Re2Y (space group P63/mmc) by r2SCAN => total magnetic moment per atom 0.00 μB per atom
CuP2 (space group P21/c) by HSE06+D3 => total magnetic moment per atom 0.00 μB per atom
TiGe2O6 (space group C2/c) by r2SCAN => total magnetic moment per atom 0.00 μB per atom
Rh2Ti (space group Cmmm) by r2SCAN => total magnetic moment per atom 0.00 μB per atom
In2Ga (space group I4/mcm) by r2SCAN+rVV10 => total magnetic moment per atom 0.00 μB per atom
Zr8C4N (space group R-3m) by r2SCAN => total magnetic moment per atom 0.00 μB per atom
ordered Ti2Ga2.5Al0.5 (space group P4/m) by r2SCAN => total magnetic moment per atom 0.00 μB per atom
GaInAg2Se4 (space group I-42m) by r2SCAN => total magnetic moment per atom 0.00 μB per atom
NaP (space group P212121) by HSE06 => total magnetic moment per atom 0.00 μB per atom
LiLuTe2 (space group P3m1) by r2SCAN => total magnetic moment per atom 0.00 μB per atom
GaGeI (space group Cmcm) by r2SCAN+rVV10 => total magnetic moment per atom 0.00 μB per atom
Cu2CdSiS4 (space group Pmn21) by r2SCANh => total magnetic moment per atom 0.00 μB per atom